PBE+D3(BJ) predicts that a (010)-oriented surface of lautite (CuAsS) (d_slab = 7.5 Å) (remark: doubtful: it includes the strain energy of another functional's geometry) has a surface energy γ of 0.7 J m-2. PBEsol predicts that rhombohedral SiC3 (11-20) [R3m] (d_slab = 4.2 Å) has an electron affinity χ of 4.2 eV. PBEsol gives Cd3Hg3S3Te2Se [P31m] (remark: doubtful) a VRH shear modulus G of 12.25 GPa, an aggregate Young's modulus Y (VRH) of 33.98 GPa, an isotropic Poisson ratio (VRH) of 0.387, a polycrystalline longitudinal sound velocity of 3.171 km s⁻¹, a polycrystalline transverse sound velocity of 1.362 km s⁻¹ and a Debye temperature (elastic) of 149.7 K. r²SCAN+D3(BJ) predicts that an I atom occupying a Se lattice site (site 2 of 2) in trigonal Hf2SSe2Te [P3m1] (doped with 25% iodine) has an a-axis length of 3.774 angstrom, a unit cell dimension c of 12.79 angstrom, an average distance from the impurity site to the 3 nearest atoms of 2.925 angstrom and a ΔV/V (per-atom volumes) of 1.904 %. PBE+D3 gives rutile SnO2 (001) [P42/mnm] (d_slab = 9.6 Å) a surface energy γ of 2.0 J m-2. LDA gives a thin (100)-oriented layer of CaPd2As2 (~9 Å thick, indexed on the ordered crystal's axes) (remark: doubtful) a density of states N(E) averaged over approximately EF ± 0.2 eV of 0.435 states/eV per atom. PBEsol predicts that tetragonal ordered Cs0.5Li0.5Br (100) [P4/nmm] (d_slab = 15.7 Å) has a surface energy γ of 0.2 J m-2. r²SCAN+D3(BJ) predicts that a 2D form of monoclinic BiSbTe3 [P2/m] (number of layers: 1) has an average nearest-neighbour interatomic distance of 3.039 angstrom, a distance between the outermost atomic planes of 7.503 angstrom, an a-axis length of 4.314 angstrom and a b-axis lattice constant of 7.493 angstrom. r2SCAN predicts that a neutral K-site vacancy in orthorhombic CsKBrI [Pmm2] (biaxial ε∥ = +1%, (100) plane in the ordered lattice's basis, cell size 32 atoms) (remark: doubtful) has a net μ_spin per cell of 0.994 μ_B. WC gives neutral In on the Ga site (site 2 of 3) in trigonal InGa3Al2N6 [P3m1] (36-atom supercell) a computed largest energy gap near the Fermi level of 0.958 eV and a computed energy of the lowest unoccupied state relative to the highest occupied state of 0.958 eV. r²SCAN+rVV10 predicts that B1 PbTe (001) (d_slab = 9.8 Å) has an IP of 4.8 eV. Experimentally, PbTe (Fm-3m) has an ionisation energy of 5 eV (photoemission threshold). PET-MAD-S 1.6 (machine-learned potential) predicts that TaW [Cmmm] has a volume of 17 Å³ per atom.